Simulation summary

- rock-salt PbSe (space group Fm-3m), Zr substituting for Pb, 1 in 16: PET-OMat-S (machine-learned potential) energy of substitution -0.74 eV
- SrRhIrGe2 (space group I-4m2, No. 119), neutral Ge antisite on the Rh site (Ge_Rh), 25 atoms/cell: r2SCAN meta-GGA mean radial shift ⟨Δr⟩ of the defect's first neighbours (negative if inward) 0.065 Å, maximum change in position of a host atom 0.084 Å
- YSb7 (space group Pm, No. 6), two widely spaced dopants: vdW-DF3-opt1 calculated highest occupied to lowest unoccupied eigenvalue gap 0.000 eV
- Y2Cu2Ga (space group C2/c), (010) surface, 8.1 Å film: r²SCAN+SOC D(E) averaged from about 0.2 eV below to about 0.2 eV above EF 0.778 states/eV per atom
- HfTa2Nb2C5 (space group C2/m, No. 12), (100) surface plane, slab thickness = 10.6 Å: DFT (PBEsol) WF 3.92 eV
- WTi2VO8 (space group Cmmm), (100) surface, 9.8 Å film: r²SCAN+D3(BJ) (remark: not the ground state) largest local spin magnetic moment μ_spin 1.930 μB
- 4H-SiC (space group P63mc), As substituting for C (site 2 of 2), 6.25% As: HSE06 hybrid DFT calculated largest spacing between adjacent energy levels near the Fermi level 0.782 eV, calculated highest occupied to lowest unoccupied eigenvalue gap 0.000 eV [experimental value: undoped SiC (4H, P63mc): band gap = 3.2 eV (298 K)]
- InAlN2 (space group Pna21, No. 33), (010) surface plane, slab thickness = 10.0 Å: TPSS (remark: doubtful: it includes the strain energy of another functional's geometry) E_surf 1.83 J/m²
- Sc6ZnBi2 (space group P-62m): DFT (PBEsol) (remark: without LO-TO splitting) highest optical phonon frequency at Γ 229 cm⁻¹
- Ag5CuAl4 (space group Pm), Au substituting for Ag (site 4 of 5), 1 in 20: r2SCAN meta-GGA D(E) averaged from about 0.4 eV below to about 0.4 eV above EF 0.251 states/eV per atom
- CsB2TaO6 (space group Pmn21), Nb substituting for Ta, 1 in 4: HSE06 hybrid DFT (remark: doubtful: it includes the strain energy of another functional's geometry) energy of substitution 0.78 eV
- Pb5SnS3Se3 (space group Pm), neutral Sn-on-Pb antisite (site 2 of 5), 24-atom cell: HSE06 hybrid DFT calculated largest spacing between adjacent energy levels near the Fermi level 0.471 eV, calculated highest occupied to lowest unoccupied eigenvalue gap 0.471 eV
- Pt2Cu (space group Pnma, No. 62), (100) surface plane, slab thickness = 7.6 Å: DFT (PBEsol) E_surf 2.20 J/m²
- Fe2Co2Pd4AsP3 (space group Fmm2): DFT (PBEsol) average volume per atom 12.6 Å³/atom
- NiI3 (space group P321): r2SCAN meta-GGA magnetic moment 0.27 μB/atom
- MgZn6S3Te4 (space group Cm, No. 8), substitutional I impurity at the Te site (I_Te) (site 3 of 4), site fraction 1/12: MACE-MPA-0 (machine-learned potential) energy of substitution 0.03 eV
- Pd2CuIn (space group P4/mmm, No. 123), neutral Cu-site vacancy (V_Cu), 32-atom supercell, referenced to the pure elements: PET-OMAD-S (machine-learned potential) energy of formation 0.92 eV
- Ba2Ag4SbAs3 (space group C222, No. 21), substitutional Sn impurity at the As site (Sn_As) (5-fold site), site fraction 1/9: HSE06 hybrid DFT (remark: doubtful: it includes the strain energy of another functional's geometry) energy of substitution 1.01 eV
- Pb3Sn2Se5 (space group Immm, No. 71), (010) surface plane, slab thickness = 9.1 Å: DFT (PBEsol) E_vac − E_CBM 3.82 eV
- Zn2Si2P3As (space group C2, No. 5), substitutional Ge impurity at the As site (Ge_As), site fraction 1/4: HSE06 hybrid DFT calculated largest spacing between adjacent energy levels near the Fermi level 0.853 eV, calculated highest occupied to lowest unoccupied eigenvalue gap 0.441 eV, net spin magnetic moment per cell 1 μB, largest local spin magnetic moment μ_spin 0.268 μB
- TaIrCuNi3 (space group R3m, No. 160): WC calculated band-gap energy 0.00 eV
- HfTi3N4 (space group I4/mmm, No. 139), substitutional C impurity at the N site (C_N) (next to 1 Hf and 5 Ti), site fraction 1/16: r2SCAN meta-GGA lattice parameter a 4.331 Å, unit-cell edge length c 8.659 Å, average nearest-neighbor distance at the 6-coordinate dopant site 2.134 Å, relative variation of the volume per atom 0.413 %
- β-TeO3, (10-10) surface plane, slab thickness = 7.2 Å: HSE06 hybrid DFT ionization energy 9.41 eV
- VMo4Si10 (space group I4/mmm, No. 139): PBEsol+DMFT largest persistent d-electron local moment in the paramagnet 0.184 μB, largest equal-time local magnetic moment of any d shell 1.816 μB
- PdTe (space group R3m), (11-20) surface, 11.0 Å film: r²SCAN+rVV10 WF 5.06 eV
- beta-UNiO4, neutral U-site vacancy (V_U), 24 atoms/cell: CAM-B3LYP (remark: doubtful: the moment doesn't fit the electron count, so bands are partly filled on this k-mesh) calculated largest spacing between adjacent energy levels near the Fermi level 0.335 eV, calculated highest occupied to lowest unoccupied eigenvalue gap 0.000 eV, net spin magnetic moment per cell 4.5 μB, largest local spin magnetic moment μ_spin 1.226 μB
- Hf2VC3 (space group I4/mmm, No. 139): r2SCAN meta-GGA calculated band-gap energy 0.00 eV
- Tl2HgSe2 (space group Pbam), (010) surface, 17.1 Å film: r²SCAN+rVV10 E_surf 0.40 J/m²
- Ta3B4 (space group Immm, No. 71), substitutional Br impurity at the B site (Br_B) (3-fold site), site fraction 1/20: MACE-MPA-0 (machine-learned potential) energy of substitution 9.12 eV
- CaSiN2 (space group I-42d): HSE06 hybrid DFT lattice parameter a 5.219 Å, unit-cell edge length c 7.034 Å
- Ti3Co3Pt2Al2 (space group C2/m, No. 12): r2SCAN meta-GGA formation enthalpy -0.73 eV atom⁻¹
- GaAl5As6 (space group P2, No. 3), neutral As-site vacancy (V_As) (next to 3 Al and 1 Ga), 24-atom supercell, referenced to the pure elements: DFT (PBEsol) (remark: doubtful: it relaxed to a cell whose proportions differ from the given one's by over 8%) energy of formation 3.64 eV